Calculated properties

Formula & Symmetry & Case & Theory & Remark & Result \\
\hline
4H-carborundum & - & As$_{\mathrm{Si}}$–Cl$_{\mathrm{C}}$ pair, 4H polytype, charge -1, spin 1/2, on the hexagonal site of C and the hexagonal site of Si, about C1 symmetry, nucleus: C with 4 Si at 1.88 to 1.89 Å, 4.42 Å from the atom with the most spin & DD-PBE0 on HSE06 geometries & - & isotropic ¹³C hyperfine coupling a 25.6 MHz; axial ¹³C hyperfine coupling b (A∥ = a + 2b) 1.21 MHz; net spin on the atom (in its Voronoi cell) 0.014 electrons \\
Ir(111), with a quarter layer of O in fcc hollows (2×2) & - & band of the Ru-C stretch of CH bonded to two C and Ru (mixed with the skeletal bend at C bonded to three C and Ru; skeletal bend at CH bonded to two C and Ru; 5 modes per cell) at the reacting site after the step Ru(EtCp)2 → C14H17Ru* + H* (Ru(EtCp)2 dissociates at a C-H bond of an ethyl's CH3), 1.0 nm² cell & DFT-PBEsol & not checked against measurements; the product may have lower forms & infrared intensity (per cell, field normal to the surface) 10 km/mol \\
surface reaction Al(N(CH$_{3}$)$_{2}$)(C5H5)(ad) → Al(N(CH$_{3}$)$_{2}$)(ad) + C5H5(ad) on Al-terminated NiAl (100) & - & - & rev-vdW-DF2 & the saddle is mainly another motion than the bond's breaking & Al-C distance in the transition state (breaking bond) 2.86 Å; magnitude of the transition state's imaginary frequency (rigid slab) 160 cm-1; zero-point correction to the forward barrier -0.02 eV \\
inverse spinel dizinc stannate & P4$_{1}$22 & As$_{\mathrm{O}}$, on the 8d site with 3 Zn + 1 Sn neighbours at a mean 2.04 Å & DD-RSH-CAM & - & distance from the As atom to its nearest neighbour, O (charge +7) 1.70 Å; displacement of the As atom from the lattice site (charge +7) 2.53 Å; distance from the As atom to its nearest neighbour, O (charge +5) 1.77 Å; displacement of the As atom from the lattice site (charge +5) 2.11 Å; distance from the As atom to its nearest neighbour, O (charge +3) 1.83 Å; displacement of the As atom from the lattice site (charge +3) 1.24 Å \\
silylated a-SiO$_{2}$ (OSiMe3: 2.1 nm⁻², OH: 2.1 nm⁻²) & - & etch step (*O)3Si(OSi(CH3)3) + H2O(g) → (*O)3Si(OH) + Si(CH3)3(OH)(g) (H2O replacing OSi(CH3)3), at the Si that starts bonded to O at 1.59, O at 1.61, O at 1.65 and O at 1.65 Å, whose 1.59 Å bond breaks, 1.45 nm² cell & HSE06-D3(BJ)//r²SCAN+rVV10 & one patch of a glass that a learned potential made; one site of one small amorphous model & lowest unoccupied level of the slab (after the step, with any gaseous product gone, relative to vacuum) -1.41 eV \\
Al2O3 on cation-terminated In0.5Ga0.5As(001) & - & Ga dangling bond (backed by two As and one O) with added F (charge 0; 0.1 Å into the In0.5Ga0.5As from the interface; nearest its centre are F at 0.9 Å, Ga at 0.9 Å and O at 2.4 Å) in a stack & PBEsol on HSE06 geometries & atoms' shifts narrowly missed their lab check; one small model of the interface; the alloy is an ordered stand-in & initial-state O 1s binding-energy shift caused by the defect (one atom 3.4 Å from the defect's centre) -0.12 eV; initial-state Al 2p binding-energy shift caused by the defect (one atom 3.7 Å from the defect's centre) -0.03 eV; initial-state O 1s binding-energy shift caused by the defect (one atom 3.9 Å from the defect's centre, the lower in value of 2 sorts there) -0.10 eV; initial-state O 1s binding-energy shift caused by the defect (one atom 3.9 Å from the defect's centre, the higher in value of 2 sorts there) -0.03 eV; initial-state O 1s binding-energy shift caused by the defect (one atom 4.0 Å from the defect's centre) -0.02 eV; initial-state In 3d binding-energy shift caused by the defect (one atom 4.1 Å from the defect's centre) -0.03 eV \\
single Sb adatom on clean MgO(100) & - & - & r²SCAN+rVV10 & - & distance to the nearest O atom (at the easiest hop's saddle) 3.34 Å; height above the clean surface's outermost atom (at the easiest hop's saddle) 2.99 Å; Bader charge (at the easiest hop's saddle) -0.06 e; magnitude of its Hirshfeld spin moment (at the easiest hop's saddle) 2.61 μB \\
hcp cobalt metal & - & V$_{\mathrm{Co}}$-mediated In$_{\mathrm{Co}}$ diffusion, path: the lowest for long-range travel & DFT-PBEsol & a rival form or path lies close; the same calculation in RPBE missed its lab check & migration volume (positive if pressure raises the barrier) 1.7 Å³; slope of the migration barrier with tensile biaxial strain in the (001) plane -14 meV/%; slope of the migration barrier with tensile strain under uniaxial stress along [100] (minimum over orientations) -44 meV/%; slope of the migration barrier with tensile strain under uniaxial stress along [100] (maximum over orientations) 57 meV/% \\
AlN(0001), with three F for every four top Al atoms & - & N atom (bonded to H and 2 C, and to Al of the surface; donating 2 H bonds to F) of intact adsorbed HNMe2, coverage 1.00 per nm² & r²SCAN ΔSCF on r²SCAN+rVV10 geometries & its lab check passed, but had no case like this; the slab has an unscreened polarization field; the slab's own field lowers the top's lines by roughly 0.55 eV against the substrate's; a bond of the surface opens & core-level N 1s binding energy (from the vacuum level of the adsorbate-free surface, calibrated to one measured line) 406.17 eV; core-level N 1s binding-energy shift (relative to the substrate's own line) 2.84 eV; initial-state part of the N 1s shift (relative to the substrate's own line) 1.84 eV \\
the reaction SiCl3N(CH3)2* → N(CH3)2* + SiCl3* on Ni/Si-terminated NiSi(010) (axes b < a < c) & - & - & optB88-vdW//rev-vdW-DF2 & the same calculation in rev-vdW-DF2 missed its lab check; a lower path, on which other bonds change too, may exist; only an estimate, as no saddle converged & activation barrier from the adsorbed reactant 0.38 eV; energy of the transition state relative to the gas-phase reactant -0.43 eV \\
on-surface decomposition of Al(CH$_{3}$CH(CH$_{2}$)CH$_{3}$)2Br* to Al(CH$_{3}$CH(CH$_{2}$)CH$_{3}$)2* and Br* on D0₂₃ ZrAl$_{3}$(110) with Al termination & - & - & r²SCAN+rVV10//rev-vdW-DF2 & the same calculation in rev-vdW-DF2 missed its lab check; a lower path, on which other bonds change too, may exist & activation barrier from the adsorbed reactant 0.21 eV; energy of the transition state relative to the gas-phase reactant -1.63 eV \\
abstraction reaction RuCl2(CO)3 + CH3 → RuCl(CO)3 + CH3Cl in the gas phase & - & - & transition-state theory with Eckart tunneling on PBE0-D3(BJ)//ωB97X-D3(BJ) (ωB97X-V for some structures) & not checked against measurements & log10 of the rate constant in cm³ molecule⁻¹ s⁻¹ (100 °C, high-pressure limit) -15.9; log10 of the rate constant in cm³ molecule⁻¹ s⁻¹ (200 °C, high-pressure limit) -15.3; log10 of the rate constant in cm³ molecule⁻¹ s⁻¹ (300 °C, high-pressure limit) -15.0; log10 of the rate constant in cm³ molecule⁻¹ s⁻¹ (400 °C, high-pressure limit) -14.7 \\
otherwise H-covered Si(111) & - & band of the bend of SiH bonded to three Si (2 modes per cell) at the reacting site after the step Si2H6(g) → Si2H5* + H* (at two neighbouring top atoms (bare Si and bare Si)), 1.2 nm² cell & rev-vdW-DF2 & the product may have lower forms & harmonic wavenumber (intensity-weighted mean) 605 cm-1 \\
O vacancy with added H and F near the interface of SiO2 on Si0.75Ge0.25(001) strained to Si & - & 0.3 Å into the Si0.75Ge0.25 from interface 1 & HISS & one site in one model; shallow levels aren't counted & stable charge across the gap of Si0.75Ge0.25 0.00 e \\
a-Ga-Zn-O (cation ratio Ga:Zn = 5:1) & - & Ga atom (bonded to 5 O; 3.70 Å from the defect) at interstitial H (charge -1; as H on metal; nearest metals Ga at 1.5 Å, Zn at 2.0 Å, Ga at 3.0 Å, Ga at 3.3 Å and Ga at 3.3 Å) & LAK on r²SCAN geometries & such values missed their lab check; a learned potential made the glass; usually not the lowest form at this charge; includes a lasting rearrangement of the glass; the sign means little, as η is near 1 & quadrupole coupling C_Q of ⁷¹Ga 8.6 MHz \\
beta-gallia & C2/m & Hf$_{\mathrm{Ga}}$–V$_{\mathrm{Ga}}$ pair, charge 0, spin 1, on the Ga site with 4 O at a mean 1.84 Å and the Ga site with 4 O at a mean 1.84 Å, about C2h symmetry, nucleus: Hf with 6 O at 2.06 Å, part of the defect, 3.68 Å from the atom with the most spin & PBEsol on HSE06 geometries & the isotropic part lacks core polarization & isotropic ¹⁷⁷Hf hyperfine coupling a -0.66 MHz; axial ¹⁷⁷Hf hyperfine coupling b (A∥ = a + 2b) 0.09 MHz \\